{"compound": "monoclinic Zn₂SnAs₃", "space_group": "Cm", "system": "Cm order", "method": "r²SCAN", "N(E) within ~0.4 eV of EF [states/eV per atom]": 0.359, "relative energy vs. Cc ordering [meV per atom]": 8.714}
{"compound": "cubic yttrium oxide", "method": "GGA-PBEsol", "conduction-band effective mass [m0]": 0.52}
{"compound": "Au2NiSn", "space_group": "R3m", "system": "+1.8% shear strain between [1-100] and [0001]", "method": "PBEsol+DMFT", "calculated energy band gap [eV]": 0.0}
{"compound": "rhombohedral MnFeF₆", "space_group": "R3̄", "system": "on the lattice of MnNiF6", "method": "GGA-PBEsol", "magnetization M [μ_B/atom]": 0.9}
{"compound": "hexagonal Ru₃GaGe₂", "space_group": "P6/mmm", "method": "GGA-PBEsol", "min. optical phonon freq. at Γ (imag. as negative) [cm⁻¹]": -117.3}
{"compound": "beta-diniobium carbide", "space_group": "P3̄1m", "system": "at 6 GPa", "method": "OFR2", "N(E) within ~0.2 eV of EF [states/eV per atom]": 0.425}
{"compound": "rhombohedral CaPS₃", "space_group": "R3̄", "method": "DD-RSH-CAM", "calculated energy band gap [eV]": 4.5}
{"compound": "tetragonal WRu₂Ni", "space_group": "P4/mmm", "method": "GGA-PBEsol", "N(E) within ~0.2 eV of EF [states/eV per atom]": 0.605, "avg. Fermi velocity vF [10⁵ m/s]": 4.513, "GH [GPa]": 165.7, "Hill-averaged Young's modulus [GPa]": 423.7, "elastic constant C11 [GPa]": 489.8, "elastic constant C12 [GPa]": 194.2}
{"compound": "monoclinic NbWMoSe₆", "space_group": "Cm", "method": "HSE12", "N(E) within ~0.2 eV of EF [states/eV per atom]": 0.288}
{"compound": "monoclinic Ba₃In₂As₂P₂", "space_group": "Cm", "system": "+0.75% biaxial strain in the (001) plane", "method": "GGA-PBEsol", "E(ε) − E(0) [meV per atom]": 0.694, "average of the two in-plane principal stresses (tension taken as positive) [GPa]": 0.556}
{"compound": "monoclinic Sr₂SnS₃", "space_group": "C2/c", "method": "WC", "remark": "doubtful", "direction-averaged hole mass mh (harmonic mean) [m0]": 0.402}
{"compound": "tetragonal Ag₆TaNbS₈", "space_group": "P4̄m2", "method": "HSE", "calculated lowest direct band-gap energy E_dir [eV]": 2.749}
{"compound": "monoclinic TaMo₂S₄", "space_group": "C2/m", "system": "on the lattice of VMo2S4", "method": "r²SCAN", "N(E) within ~0.2 eV of EF [states/eV per atom]": 0.476}
{"compound": "monoclinic C₄H₆N₆O₃", "space_group": "C2/c", "method": "HSE06+D3(BJ)", "calculated lowest direct band-gap energy E_dir [eV]": 3.440}
{"compound": "Mn5MoSi2", "space_group": "P-4m2", "method": "PET-OMat-S (machine-learned potential)", "volume per atom [Å3/atom]": 12}
{"compound": "rhombohedral SrCdS₂O₈", "space_group": "R3̄", "method": "GGA-PBEsol", "formation energy per atom [eV/atom]": -1.9}